DFT results

At the PBEsol level, Mg2Hf2GeO8 (C2) shows an arithmetic mean of the Voigt and Reuss shear moduli of 42.76 GPa, an aggregate Young's modulus Y (VRH) of 115.7 GPa, a Poisson's ratio from the Hill-averaged bulk and shear moduli of 0.352, an aggregate compressional wave velocity VP of 5.362 km s⁻¹ and a transverse elastic wave velocity in the polycrystal of 2.560 km s⁻¹.

According to PET-MAD-S 1.6 (machine-learned potential), Be2Cd2STe3 (Pmm2) has a mean atomic volume of 26 Å^3/atom.

According to r²SCAN+rVV10, MgHg2Se2Te (Imm2) has a hole conductivity effective mass (directional harmonic mean) of 0.129 m_e.

At the LDA level, SrMg2Zr3N6 (C2/m) shows a mean atomic volume of 12 Å^3/atom.

According to PBEsol, HfNbC (Pmn2_1) has a mean atomic volume of 15 Å^3/atom.

According to r2SCAN, Cu2MnSbS4 (I-42m) has a DOS near EF (about ±0.4 eV) of 0.281 states/eV per atom, a spin polarization around the Fermi energy of 31.42 % and a maximum site-projected spin moment of 4.148 Bohr magnetons.

According to GW (G0W0@PBE), GeSnO3 (R-3c) has a calculated band gap of 3.1 eV.

According to MN12-SX, CuSiAsO (R3m) has a calculated band gap of 1.6 eV.

According to r²SCAN+rVV10, MgFePt2 (P4/mmm) has a magnetic moment of 0.9 μB per atom.

At the HSE12s level, La2AgSi (Fm-3m) shows a calculated band gap of 0.0 eV.

At the PBEsol level, NiAg7 (Fm-3m) shows a ρ(300 K) of 3 uOhm cm.

According to AM05, CdInGaSe2Te2 (C2) has a calculated direct band gap of 0.954 eV.

At the DD-r²SCANH level, BaSrSn2Se4 (P2/m) shows a calculated band gap of 1.8 eV.

At the r2SCAN level, Nb5Si (Cmmm) (in the Nb5Ga lattice) shows a ⟨dNN⟩ of 2.797 Å and an average of the 14 shortest interatomic distances from the Si site of 2.995 Å.

At the LDA level, RbK2P (Fm-3m) shows a hole conductivity effective mass (directional harmonic mean) of 0.954 m_e, an arithmetic mean of the Voigt and Reuss shear moduli of 11.34 GPa, an aggregate Young's modulus Y (VRH) of 28.64 GPa, a c11 of 28.53 GPa and a c12 of 15.92 GPa.

At the r2SCAN level, MgCd2Zn2S5 (Imm2) (+0.5% biaxial strain in the (001) plane) shows a calculated band gap of 2.2 eV.

According to EAM (force field), MoAu3 (R-3m) has an arithmetic mean of the Voigt and Reuss shear moduli of 29.17 GPa, an aggregate Young's modulus Y (VRH) of 82.21 GPa, a c11 of 206.0 GPa, a c12 of 130.6 GPa, a c13 of 118.4 GPa and a c33 of 213.3 GPa.

According to rMS-RPBEl, Sr2BeP2 (Cmc2_1) has a mean atomic volume of 26 Å^3/atom.

According to PBEsol, NiSn (P6_3/mmc) (remark: without LO-TO splitting) has a maximum zone-center phonon frequency (no LO-TO splitting) of 262 1/cm.

According to PBEsol, ScCa2BiO6 (R3) (sheared by +3.38% between the [0001] and [11-20] axes) has a static dielectric constant of 17.

At the r2SCAN level, MgZrAuAg (F-43m) shows a formation energy per atom of -0.4 eV per atom.

At the PBEsol level, Rb2Au6SiGe (R3m) shows a mean atomic volume of 23 Å^3/atom.

At the PET-OMAD-S (machine-learned potential) level, RhAsSe (P2_13) (biaxially strained by +0.75% in the (111) plane) shows a strain energy of 1.458 meV/atom and a mean in-plane normal stress in the tension-positive convention of 1.742 GPa.

According to r2SCAN, Y5ScN4 (C2/m) has a mean atomic volume of 18 Å^3/atom.

At the HSE06 level, PtAl4 (R-3m) shows a min. optical phonon freq. at Γ (imag. as negative) of 89.06 1/cm.

According to HISS, Hf3ZrCN3 (P4/mmm) has a calculated band gap of 0.0 eV.

According to SevenNet-l3i5 (machine-learned potential), Ti3GaN2 (P6_3/mmc) has an arithmetic mean of the Voigt and Reuss shear moduli of 97.68 GPa, an aggregate Young's modulus Y (VRH) of 254.6 GPa, a c11 of 342.1 GPa, a c12 of 149.1 GPa, a c13 of 144.5 GPa and a c33 of 382.7 GPa.

At the r2SCAN level, HfV3Si2C2 (P3m1) shows a mean atomic volume of 12 Å^3/atom.

At the r2SCAN level, V5Ge (Cmmm) shows a mean atomic volume of 13 Å^3/atom.

According to r2SCAN, Ni2Ga2Sn (P-3m1) (-4.5% equibiaxial strain in (0001), other strain components zero) has a min. optical phonon freq. at Γ (imag. as negative) of 138.8 1/cm.

In the lab, MgWO4 (P2/c) shows a formation enthalpy of -366.3 kcal/mol (298 K). According to LDA, magnesium wolframate (MgWO4) (Cmcm) (remark: doubtful: it includes the strain energy of another functional's geometry) has a formation energy per atom of -2.7 eV per atom.

At the AK13 level, Rb2CaZnF6 (Fm-3m) shows a calculated direct band gap of 8.413 eV.